Computed values

Task: estimate the HISS result for a near-interface Si dangling bond (three O neighbours) with an extra Cl, SiO₂ on Si(001) model 2 (in the amorphous SiO₂, 2.6 Å away from interface 1) (remark: one site in one model; its depth differs with its charge; the site was built around H, so may be tight; a lower structure may be missing; not checked against measurements).
Answer: Eb vs. free Cl atom (EF = EV of Si, positive if bound) 4.57 eV

Task: estimate the HSE06 result for a Si dangling bond (backed by two C and one N) with added Cl near the interface of nitrided SiO2 on 4H-SiC(11-20) (0.7 Å into the 4H-SiC from interface 1) (remark: one site in one model; the site was built around H, so may be tight; a lower structure may be missing; includes a wider rearrangement of the stack; not checked against measurements).
Answer: binding energy of Cl relative to a free Cl atom (positive if bound), charge state 0 before and after binding 4.54 eV, binding energy relative to an isolated Cl atom (positive if bound) with the Fermi level at the 4H-SiC valence band maximum 3.15 eV, energy gain on capture of a neutral Cl atom from vacuum (Fermi level at the centre of the 4H-SiC gap, positive if exothermic) 4.54 eV and energy gain on capture of a neutral Cl atom from vacuum (Fermi level at the 4H-SiC conduction-band minimum, positive if exothermic) 4.16 eV